Relaxed structures from a DFT study of Ti on Ge's site at the 30° Shockley partial in Ge (Fd-3m)

They can include metastable forms and reference structures, such as a clean host or a free molecule. Learned potentials proposed many of the starting structures, and made any amorphous part.

The defect in the perfect supercell (Ge575Ti, charge -2, net moment 1.2 μB), relaxed in r2SCAN:
576
Lattice="20.8635 -19.6703 0 20.8635 19.6703 0 0 0 16.0607" pbc="T T T"
Ge 20.863 -17.214 0
Ge 23.18 -16.393 0.001
Ge 16.227 -13.935 0.001
Ge 23.182 -13.935 0.001
Ge 18.544 -13.114 0.001
Ge 25.499 -13.114 0.001
Ge 11.591 -10.656 0
Ge 18.546 -10.657 0
Ge 25.502 -10.655 0
Ge 13.909 -9.836 0.001
Ge 20.863 -9.837 0.001
Ge 27.817 -9.831 0
Ge 13.909 -7.378 -0.001
Ge 20.861 -7.379 0
Ge 27.787 -7.37 0.019
Ge 9.273 -6.556 0
Ge 16.226 -6.558 0.001
Ge 23.177 -6.558 0.002
Ge 9.273 -4.098 -0.001
Ge 16.227 -4.1 0
Ge 23.182 -4.1 0.001
Ge 30.138 -4.1 0.001
Ge 4.635 -3.278 0
Ge 11.591 -3.278 0
Ge 18.545 -3.281 0
Ge 25.5 -3.28 0.001
Ge 4.636 -0.82 -0.001
Ge 11.591 -0.82 -0.001
Ge 18.547 -0.824 -0.001
Ge 25.501 -0.822 0.001
Ge 32.436 -0.792 0.02
Ge 39.407 -0.825 -0.001
Ge 6.954 0.001 0
Ge 13.909 0 0
Ge 20.864 -0.002 0
Ge 27.818 -0.001 0.001
Ge 34.767 -0.002 0
Ge 6.956 2.459 -0.001
Ge 13.91 2.458 -0.001
Ge 20.864 2.456 -0.001
Ge 27.817 2.457 0.001
Ge 34.772 2.456 0.001
Ge 9.274 3.281 0
Ge 16.229 3.275 -0.001
Ge 23.182 3.278 0
Ge 30.134 3.282 0.002
Ge 37.089 3.278 0.001
Ge 9.277 5.739 -0.001
Ge 16.229 5.731 -0.001
Ge 23.182 5.736 -0.001
Ge 30.135 5.739 0
Ge 11.594 6.567 -0.001
Ge 18.546 6.556 0
Ge 25.499 6.557 0
Ge 32.454 6.556 0.001
Ge 25.501 9.015 -0.001
Ge 13.936 9.822 0.028
Ge 20.864 9.835 0.001
Ge 27.818 9.837 0
Ge 13.946 12.267 0.033
Ge 20.868 12.293 -0.001
Ge 27.82 12.295 -0.001
Ge 16.247 13.091 0.03
Ge 23.184 13.113 0
Ge 23.181 15.571 -0.001
Ge 18.535 16.384 -0.001
Ge 20.861 19.667 0.001
Ge 19.702 -16.395 2.008
Ge 19.704 -13.936 2.008
Ge 26.662 -13.932 2.007
Ge 15.067 -13.114 2.009
Ge 22.021 -13.115 2.009
Ge 15.068 -10.656 2.008
Ge 22.022 -10.657 2.008
Ge 28.982 -10.651 2.005
Ge 10.432 -9.835 2.008
Ge 17.385 -9.836 2.009
Ge 24.339 -9.836 2.009
Ge 10.433 -7.377 2.006
Ge 17.385 -7.378 2.008
Ge 24.324 -7.378 2.016
Ge 31.296 -7.37 1.992
Ge 12.75 -6.557 2.007
Ge 19.702 -6.56 2.009
Ge 26.634 -6.556 2.021
Ge 33.627 -6.567 2.007
Ge 5.796 -4.097 2.007
Ge 12.75 -4.099 2.007
Ge 19.705 -4.102 2.007
Ge 26.657 -4.098 2.011
Ge 33.606 -4.103 1.993
Ge 8.113 -3.278 2.008
Ge 15.068 -3.279 2.008
Ge 22.022 -3.28 2.009
Ge 28.978 -3.28 2.005
Ge 35.926 -3.287 2.002
Ge 1.159 -0.821 2.007
Ge 8.114 -0.819 2.007
Ge 15.069 -0.821 2.007
Ge 22.023 -0.822 2.007
Ge 28.974 -0.82 2.011
Ge 35.928 -0.827 2.005
Ge 3.476 0 2.008
Ge 10.432 0.001 2.008
Ge 17.387 -0.003 2.007
Ge 24.341 -0.001 2.008
Ge 31.285 0.022 2.022
Ge 38.245 -0.005 2.006
Ge 3.478 2.458 2.007
Ge 10.433 2.459 2.007
Ge 17.388 2.454 2.007
Ge 24.341 2.457 2.007
Ge 31.288 2.474 2.017
Ge 38.248 2.454 2.007
Ge 5.796 3.28 2.008
Ge 12.751 3.279 2.007
Ge 19.705 3.276 2.008
Ge 26.658 3.278 2.008
Ge 33.612 3.279 2.009
Ge 12.752 5.737 2.006
Ge 19.705 5.735 2.007
Ge 26.659 5.737 2.007
Ge 33.613 5.736 2.008
Ge 15.079 6.535 2.019
Ge 8.116 6.561 2.006
Ge 22.023 6.556 2.008
Ge 28.976 6.559 2.009
Ge 15.082 8.983 2.019
Ge 22.024 9.015 2.007
Ge 28.977 9.017 2.007
Ge 10.437 9.841 2.001
Ge 17.392 9.831 2.011
Ge 24.341 9.835 2.008
Ge 17.421 12.291 2.02
Ge 24.344 12.294 2.007
Ge 19.729 13.111 2.02
Ge 26.66 13.115 2.007
Ge 19.705 15.569 2.006
Ge 22.021 16.391 2.008
Ge 20.863 -17.214 4.015
Ge 23.18 -16.393 4.016
Ge 16.226 -13.937 4.016
Ge 23.183 -13.934 4.015
Ge 18.543 -13.116 4.016
Ge 25.5 -13.113 4.015
Ge 11.591 -10.655 4.015
Ge 18.544 -10.658 4.016
Ge 25.502 -10.654 4.015
Ge 13.908 -9.835 4.016
Ge 20.861 -9.838 4.016
Ge 27.82 -9.833 4.014
Ge 13.908 -7.378 4.015
Ge 20.855 -7.379 4.019
Ge 27.818 -7.374 4.014
Ge 9.275 -6.556 4.014
Ge 16.224 -6.558 4.015
Ge 23.169 -6.558 4.022
Ge 30.14 -6.559 4.008
Ge 9.274 -4.098 4.015
Ge 16.227 -4.1 4.015
Ge 23.18 -4.1 4.017
Ge 30.137 -4.1 4.013
Ge 37.087 -4.102 4.011
Ge 4.636 -3.277 4.016
Ge 11.591 -3.278 4.015
Ge 18.545 -3.283 4.014
Ge 25.498 -3.278 4.017
Ge 32.457 -3.283 4.008
Ge 4.637 -0.819 4.015
Ge 11.592 -0.82 4.015
Ge 18.547 -0.826 4.013
Ge 25.498 -0.82 4.017
Ge 32.451 -0.822 4.015
Ge 39.406 -0.824 4.014
Ge 6.955 0.002 4.016
Ge 13.909 -0.001 4.015
Ge 20.863 -0.002 4.015
Ge 27.816 0 4.017
Ge 34.77 -0.004 4.015
Ge 6.956 2.46 4.015
Ge 13.911 2.457 4.015
Ge 20.865 2.455 4.014
Ge 27.817 2.459 4.017
Ge 34.77 2.454 4.015
Ge 9.274 3.281 4.015
Ge 16.232 3.266 4.02
Ge 23.182 3.277 4.015
Ge 30.131 3.289 4.022
Ge 37.088 3.275 4.016
Ge 9.275 5.74 4.014
Ge 16.235 5.721 4.023
Ge 23.183 5.735 4.014
Ge 30.133 5.744 4.019
Ge 11.594 6.561 4.014
Ge 18.549 6.553 4.018
Ge 25.5 6.557 4.015
Ge 32.453 6.557 4.016
Ge 11.593 9.019 4.011
Ge 18.55 9.011 4.016
Ge 25.502 9.015 4.014
Ge 13.914 9.834 4.011
Ge 20.868 9.833 4.018
Ge 27.818 9.838 4.014
Ge 13.906 12.296 4.02
Ge 20.881 12.292 4.023
Ge 27.822 12.296 4.013
Ge 16.23 13.108 4.012
Ge 23.194 13.113 4.02
Ge 23.183 15.572 4.015
Ge 18.542 16.387 4.014
Ge 20.861 19.668 4.015
Ge 19.702 -16.395 6.023
Ge 19.704 -13.936 6.023
Ge 26.662 -13.932 6.023
Ge 15.066 -13.116 6.024
Ge 22.022 -13.115 6.023
Ge 15.067 -10.658 6.023
Ge 22.023 -10.657 6.023
Ge 28.981 -10.651 6.023
Ge 10.432 -9.834 6.023
Ge 17.384 -9.837 6.024
Ge 24.341 -9.836 6.023
Ge 10.433 -7.376 6.023
Ge 17.379 -7.379 6.023
Ge 24.34 -7.377 6.023
Ge 31.294 -7.374 6.023
Ge 12.749 -6.557 6.023
Ge 19.694 -6.559 6.024
Ge 26.66 -6.558 6.023
Ge 33.615 -6.559 6.023
Ge 5.797 -4.097 6.022
Ge 12.75 -4.099 6.022
Ge 19.703 -4.101 6.023
Ge 26.66 -4.099 6.023
Ge 33.609 -4.1 6.023
Ge 8.114 -3.277 6.023
Ge 15.067 -3.28 6.023
Ge 22.02 -3.279 6.023
Ge 28.98 -3.282 6.024
Ge 35.93 -3.285 6.023
Ge 1.158 -0.822 6.022
Ge 8.115 -0.819 6.022
Ge 15.069 -0.822 6.022
Ge 22.021 -0.822 6.023
Ge 28.976 -0.822 6.023
Ge 35.928 -0.826 6.023
Ge 3.476 0 6.023
Ge 10.432 0.002 6.023
Ge 17.389 -0.011 6.023
Ge 24.338 0 6.023
Ge 31.295 -0.002 6.024
Ge 38.246 -0.005 6.023
Ge 17.393 2.443 6.022
Ge 3.478 2.458 6.022
Ge 10.433 2.46 6.022
Ge 24.34 2.458 6.023
Ge 31.293 2.458 6.023
Ge 38.248 2.454 6.023
Ge 5.796 3.28 6.023
Ge 12.752 3.28 6.023
Ge 19.707 3.274 6.023
Ge 26.657 3.28 6.023
Ge 33.611 3.276 6.024
Ge 12.751 5.738 6.022
Ge 19.709 5.732 6.022
Ge 26.658 5.738 6.023
Ge 33.612 5.735 6.023
Ge 8.116 6.56 6.023
Ge 15.071 6.554 6.023
Ge 22.026 6.554 6.023
Ge 28.973 6.566 6.024
Ge 15.068 9.015 6.022
Ge 22.028 9.012 6.022
Ge 28.976 9.021 6.023
Ge 10.436 9.838 6.023
Ge 17.388 9.834 6.023
Ge 24.345 9.835 6.023
Ge 17.386 12.293 6.023
Ge 24.356 12.293 6.022
Ge 19.707 13.111 6.023
Ge 26.668 13.115 6.023
Ge 19.703 15.57 6.022
Ge 22.021 16.39 6.023
Ge 20.863 -17.214 8.03
Ge 23.181 -16.393 8.031
Ge 16.226 -13.937 8.03
Ge 23.183 -13.934 8.03
Ge 18.543 -13.116 8.031
Ge 25.501 -13.113 8.031
Ge 11.591 -10.655 8.03
Ge 18.544 -10.658 8.03
Ge 25.502 -10.654 8.03
Ge 13.908 -9.836 8.031
Ge 20.862 -9.838 8.03
Ge 27.82 -9.833 8.033
Ge 13.907 -7.378 8.031
Ge 20.855 -7.379 8.027
Ge 27.818 -7.374 8.031
Ge 9.275 -6.556 8.032
Ge 16.224 -6.558 8.032
Ge 23.17 -6.558 8.025
Ge 30.141 -6.559 8.039
Ge 9.273 -4.098 8.03
Ge 16.226 -4.1 8.031
Ge 23.18 -4.1 8.029
Ge 30.137 -4.1 8.033
Ge 37.087 -4.103 8.034
Ge 4.636 -3.277 8.03
Ge 11.591 -3.278 8.031
Ge 18.545 -3.283 8.032
Ge 25.498 -3.279 8.03
Ge 32.457 -3.284 8.04
Ge 4.637 -0.819 8.03
Ge 11.591 -0.82 8.03
Ge 18.547 -0.826 8.032
Ge 25.498 -0.82 8.029
Ge 32.451 -0.823 8.032
Ge 39.406 -0.824 8.031
Ge 6.955 0.002 8.03
Ge 13.909 -0.001 8.03
Ge 20.863 -0.003 8.032
Ge 27.816 0 8.03
Ge 34.77 -0.005 8.033
Ge 6.956 2.46 8.03
Ge 13.91 2.457 8.03
Ge 20.865 2.455 8.031
Ge 27.817 2.459 8.029
Ge 34.77 2.454 8.031
Ge 9.274 3.281 8.031
Ge 16.232 3.266 8.025
Ge 23.182 3.277 8.032
Ge 30.131 3.288 8.025
Ge 37.088 3.275 8.031
Ge 9.276 5.74 8.031
Ge 16.235 5.72 8.021
Ge 23.183 5.735 8.031
Ge 30.133 5.744 8.027
Ge 11.594 6.56 8.031
Ge 18.549 6.553 8.028
Ge 25.5 6.557 8.031
Ge 32.453 6.557 8.031
Ge 11.593 9.019 8.033
Ge 18.55 9.011 8.028
Ge 25.502 9.015 8.031
Ge 13.914 9.833 8.034
Ge 20.868 9.833 8.028
Ge 27.818 9.838 8.032
Ge 13.905 12.295 8.025
Ge 20.881 12.291 8.021
Ge 27.822 12.296 8.032
Ge 16.229 13.108 8.034
Ge 23.194 13.113 8.025
Ge 23.183 15.572 8.03
Ge 18.542 16.387 8.032
Ge 20.861 19.668 8.031
Ge 19.702 -16.395 10.039
Ge 19.704 -13.936 10.038
Ge 26.662 -13.932 10.038
Ge 15.067 -13.114 10.038
Ge 22.021 -13.116 10.038
Ge 15.068 -10.656 10.038
Ge 22.022 -10.657 10.037
Ge 28.982 -10.651 10.04
Ge 10.432 -9.835 10.039
Ge 17.385 -9.837 10.039
Ge 24.339 -9.836 10.038
Ge 10.433 -7.377 10.039
Ge 17.385 -7.378 10.038
Ge 24.324 -7.378 10.03
Ge 12.749 -6.557 10.039
Ge 19.702 -6.56 10.039
Ge 26.634 -6.557 10.026
Ge 33.627 -6.568 10.039
Ge 5.796 -4.097 10.038
Ge 12.75 -4.099 10.038
Ge 19.705 -4.102 10.038
Ge 26.657 -4.098 10.035
Ge 8.113 -3.278 10.038
Ge 15.067 -3.279 10.039
Ge 22.022 -3.281 10.039
Ge 28.978 -3.28 10.042
Ge 35.927 -3.287 10.045
Ge 1.16 -0.821 10.037
Ge 8.114 -0.82 10.037
Ge 15.068 -0.821 10.038
Ge 22.023 -0.822 10.038
Ge 28.975 -0.82 10.035
Ge 35.928 -0.827 10.041
Ge 3.477 0 10.038
Ge 10.432 0 10.038
Ge 17.387 -0.003 10.039
Ge 24.341 -0.001 10.039
Ge 31.285 0.021 10.027
Ge 38.245 -0.005 10.04
Ge 3.479 2.458 10.037
Ge 10.433 2.458 10.037
Ge 17.388 2.454 10.037
Ge 24.341 2.457 10.038
Ge 31.288 2.473 10.03
Ge 38.248 2.454 10.038
Ge 5.796 3.28 10.038
Ge 12.751 3.279 10.038
Ge 19.705 3.276 10.038
Ge 26.658 3.278 10.039
Ge 33.612 3.278 10.038
Ge 12.752 5.736 10.038
Ge 19.706 5.734 10.038
Ge 26.659 5.736 10.038
Ge 33.613 5.736 10.038
Ge 15.079 6.533 10.025
Ge 8.116 6.561 10.04
Ge 22.023 6.556 10.038
Ge 28.976 6.559 10.039
Ge 15.083 8.981 10.024
Ge 22.024 9.014 10.038
Ge 28.977 9.017 10.038
Ge 10.437 9.841 10.044
Ge 17.392 9.83 10.034
Ge 24.341 9.835 10.038
Ge 17.421 12.29 10.025
Ge 24.344 12.294 10.037
Ge 19.729 13.111 10.026
Ge 26.66 13.115 10.039
Ge 19.705 15.569 10.039
Ge 22.021 16.391 10.038
Ge 31.296 -7.37 10.053
Ge 33.607 -4.103 10.054
Ge 20.863 -17.215 12.045
Ge 23.18 -16.393 12.046
Ge 16.227 -13.935 12.045
Ge 23.182 -13.935 12.045
Ge 18.544 -13.115 12.046
Ge 25.499 -13.114 12.046
Ge 11.591 -10.656 12.046
Ge 18.546 -10.657 12.045
Ge 25.502 -10.655 12.045
Ge 13.908 -9.836 12.046
Ge 20.863 -9.837 12.046
Ge 27.817 -9.831 12.047
Ge 13.909 -7.378 12.046
Ge 20.861 -7.379 12.046
Ge 27.787 -7.371 12.027
Ge 9.273 -6.556 12.046
Ge 16.226 -6.558 12.046
Ge 23.177 -6.558 12.046
Ge 9.273 -4.098 12.045
Ge 16.227 -4.1 12.045
Ge 23.182 -4.1 12.045
Ge 30.138 -4.101 12.045
Ge 4.635 -3.278 12.046
Ge 11.59 -3.278 12.046
Ge 18.545 -3.281 12.046
Ge 25.5 -3.28 12.046
Ge 4.636 -0.82 12.045
Ge 11.591 -0.82 12.045
Ge 18.547 -0.823 12.045
Ge 25.501 -0.822 12.045
Ge 32.437 -0.794 12.028
Ge 39.408 -0.826 12.046
Ge 6.954 0.001 12.046
Ge 13.909 0 12.046
Ge 20.864 -0.002 12.046
Ge 27.818 -0.001 12.046
Ge 34.767 -0.003 12.048
Ge 6.956 2.459 12.045
Ge 13.91 2.458 12.045
Ge 20.864 2.456 12.045
Ge 27.817 2.458 12.045
Ge 34.771 2.455 12.046
Ge 9.274 3.28 12.045
Ge 16.229 3.275 12.046
Ge 23.182 3.278 12.046
Ge 30.134 3.282 12.046
Ge 37.089 3.277 12.046
Ge 9.277 5.739 12.046
Ge 16.229 5.731 12.045
Ge 23.182 5.736 12.045
Ge 30.135 5.739 12.046
Ge 11.594 6.567 12.046
Ge 18.546 6.556 12.045
Ge 25.499 6.557 12.046
Ge 32.453 6.556 12.046
Ge 18.546 9.014 12.046
Ge 25.501 9.015 12.045
Ge 13.937 9.82 12.015
Ge 20.864 9.834 12.045
Ge 27.818 9.837 12.046
Ge 13.948 12.264 12.01
Ge 20.868 12.293 12.045
Ge 27.82 12.295 12.045
Ge 16.248 13.091 12.017
Ge 23.184 13.113 12.046
Ge 23.181 15.571 12.046
Ge 18.535 16.384 12.046
Ge 20.861 19.667 12.046
Ge 30.095 -6.566 12.052
Ge 37.084 -4.114 12.051
Ge 32.448 -3.239 12.053
Ge 11.603 9.025 12.05
Ge 19.707 -16.389 14.054
Ge 19.707 -13.932 14.053
Ge 26.654 -13.941 14.053
Ge 15.067 -13.115 14.054
Ge 22.024 -13.113 14.054
Ge 15.068 -10.657 14.053
Ge 22.024 -10.655 14.053
Ge 28.973 -10.669 14.053
Ge 10.431 -9.835 14.054
Ge 17.386 -9.837 14.054
Ge 24.341 -9.834 14.054
Ge 31.279 -9.833 14.053
Ge 10.433 -7.377 14.053
Ge 17.385 -7.379 14.053
Ge 24.337 -7.376 14.053
Ge 31.235 -7.385 14.054
Ge 12.749 -6.557 14.054
Ge 19.702 -6.559 14.054
Ge 26.652 -6.557 14.054
Ti 33.611 -6.556 14.051
Ge 5.796 -4.098 14.053
Ge 12.75 -4.099 14.053
Ge 19.705 -4.101 14.053
Ge 26.66 -4.098 14.053
Ge 33.6 -4.039 14.055
Ge 8.113 -3.277 14.053
Ge 15.068 -3.279 14.054
Ge 22.022 -3.28 14.054
Ge 28.979 -3.281 14.054
Ge 35.922 -3.265 14.054
Ge 1.157 -0.824 14.053
Ge 8.114 -0.819 14.053
Ge 15.069 -0.821 14.053
Ge 22.024 -0.822 14.053
Ge 28.977 -0.822 14.054
Ge 35.943 -0.813 14.054
Ge 3.474 -0.003 14.053
Ge 10.432 0.002 14.053
Ge 17.387 -0.003 14.053
Ge 24.341 -0.001 14.054
Ge 31.292 0.006 14.055
Ge 38.254 0.009 14.054
Ge 3.475 2.454 14.053
Ge 10.434 2.46 14.053
Ge 17.388 2.454 14.052
Ge 24.341 2.457 14.053
Ge 31.292 2.462 14.054
Ge 38.254 2.464 14.053
Ge 5.791 3.273 14.053
Ge 12.751 3.282 14.053
Ge 19.705 3.277 14.053
Ge 26.659 3.278 14.054
Ge 33.612 3.277 14.054
Ge 12.752 5.74 14.052
Ge 19.705 5.735 14.053
Ge 26.659 5.737 14.053
Ge 33.613 5.735 14.053
Ge 8.106 6.548 14.053
Ge 15.071 6.559 14.053
Ge 22.022 6.556 14.053
Ge 28.976 6.559 14.054
Ge 15.067 9.014 14.052
Ge 22.023 9.015 14.053
Ge 28.977 9.017 14.053
Ge 17.385 9.835 14.053
Ge 24.341 9.835 14.053
Ge 17.386 12.294 14.053
Ge 24.344 12.293 14.053
Ge 19.702 13.109 14.053
Ge 26.66 13.114 14.053
Ge 19.701 15.568 14.053
Ge 22.018 16.388 14.053
Ge 30.095 -6.565 16.056
Ge 37.084 -4.114 16.055
Ge 32.448 -3.237 16.056
Ge 11.603 9.026 16.055
Ge 18.546 9.014 16.059
